Calculated properties

r²SCAN gives BiPdI (P213) a volume of 27.5 Å3/atom. r2SCAN+rVV10 gives tetragonal Ba(BF4)2 (I4/m) a density of 2.69 g/cm3, an energy above the convex hull of competing phases of 50 meV atom⁻¹ and an energy of cohesion of 5.48 eV atom⁻¹. r2SCAN+rVV10 gives CdTi(BO3)2 (P-31c) a calculated band gap Eg of 3.21 eV. r²SCAN gives monoclinic YZr2TaO8 (P2/c) a CBM effective mass of 2.03 mₑ. r2SCAN linear response predicts that Sr3Mn4Hg2P6 (C2/m) (transition: Néel) has a mean-field T_N from linear-response exchange constants of 741 K. r²SCAN predicts that orthorhombic NbPdPt (Imm2) has a ΔHf of -0.63 eV atom⁻¹. HSE gives triclinic KSn2F5 (P-1) a calculated band gap Eg of 4.11 eV. GGA-PBEsol gives tetragonal GeP (wavelength: 800, thickness: 10) a minimum principal-axis plasma energy ħω_p,min of 3.40 eV, an optical reflectance for 800 nm light of 60 %, a −Re(ε)/Im(ε) at a wavelength of 800 nm of 0.04, a L* value of 80, a red–green coordinate a* of -2 and a CIELAB yellow-blue coordinate b* of -8. r²SCAN gives orthorhombic Pb2InNb3O10 (Pmc2_1) an electron density-of-states effective mass of 1.76 mₑ, an electron effective mass in the lightest direction of 0.45 mₑ, a splitting between the lowest and next conduction bands at the conduction band minimum of 0.00 eV, a valence-band DOS effective mass of 4.56 mₑ, a lowest hole effective mass in any crystal direction of 3.46 mₑ and a splitting between the top two valence bands at the VBM of 1.19 eV. r2SCAN, averaged at 300 K gives Li10Hf2MoN8 (P21) a direction-averaged hole mass of 0.72 mₑ. HSE predicts that cubic BaCrH3 (Pm-3m) has a calculated band gap Eg of 0.00 eV. r²SCAN predicts that cubic Li2PdGe (Fm-3m) has a net spin moment of 0.00 Bohr magnetons per atom. HSE predicts that orthorhombic NaCa2AgAs2 (Pmc2_1) has a calculated band gap Eg of 1.03 eV. r²SCAN predicts that Rb2Sr2W3O12 (R-3) has a high-frequency dielectric constant of 4.66, a lowest Γ-point optical vibrational wavenumber of 33 cm^-1 and a highest phonon frequency at Γ with the non-analytical term correction of 915 cm^-1. r²SCAN predicts that half-Heusler MgCuSb (F-43m) has a ΔHf of -0.34 eV atom⁻¹. a learned potential, on a structure that the potential relaxed and DFT didn't gives monoclinic KSrMg2Rh (P2_1/m) a volume after relaxation with a machine-learning interatomic potential instead of DFT of 33.97 Å3/atom, a ΔEf with both energy and relaxation from an ML potential instead of DFT of -0.144 eV atom⁻¹ and a ML-potential decomposition energy (negative if stable, structure relaxed by the potential and not by DFT) of 102 meV atom⁻¹. r2SCAN+rVV10 predicts that hexagonal Cs2S2O6 (P6_3mc) has a net spin moment of 0.00 Bohr magnetons per atom. r2SCAN+rVV10 gives trigonal Rb7Au3W2O8 (P-3m1) a volume of 24.9 Å3/atom. r2SCAN's bands fitted to HSE06's (with spin-orbit coupling) gives Be2PdS3 (P42/mmc) (temperature: 300, bands: hse06, carriers: holes, doping: 19) an Eg used (HSE06+SOC) of 2.52 eV. PBEsol against the same mixture gives K2Nb2Si3O12 (P213) (compare: mixture) a PBEsol decomposition energy ΔE_decomp (compound minus competing-phase mixture) of 12 meV atom⁻¹. r2SCAN+rVV10 predicts that Cs2GeV2O8 (P-3) has a net spin moment of 0.00 Bohr magnetons per atom. an independent-particle absorption spectrum (r2SCAN+rVV10, shifted to HSE06's gap) predicts that orthorhombic Rb2Pd3S4 (Fmmm) has a birefringence value (Δn) at λ = 589 nm of 0.275, a real part of the complex refractive index at 589 nm of 2.89 and a calculated absorption onset relative to the band gap of 0.15 eV. PBEsol, harmonic gives hexagonal ZrIrGe (P-62m) a softest optical mode frequency at q = 0 in GGA-PBEsol (negative if unstable) of 101 cm^-1, a GGA-PBEsol frequency of the top Gamma-point phonon excluding the LO shift of 242 cm^-1, a lowest phonon frequency at cell-doubling q-points (PBEsol, negative if imaginary) of -84 cm^-1, a PBEsol frequency of the most unstable phonon mode (negative, or 0 if no mode is unstable) of -84 cm^-1 and a PBEsol highest phonon frequency ω_max of 251 cm^-1. r²SCAN gives tetragonal Zn3FeO4 (I-42m) a net spin moment of 0.00 Bohr magnetons per atom.